Calculated properties

With LDA on r2SCAN+rVV10 geometries, we obtain for a free-standing (001) film of 6 cation layers cut from monoclinic (P21/c) HfO2 (2×1 cell, bare, doped with 2 Dy for Hf and 1 O vacancy per 53 Å² cell, dopants in the outermost cation layer) (remark: the same calculation in r2SCAN+rVV10 missed its lab check) a Dy dopant segregation energy referenced to the mid-film position, negative for favorable segregation of -1.254 eV per Dy.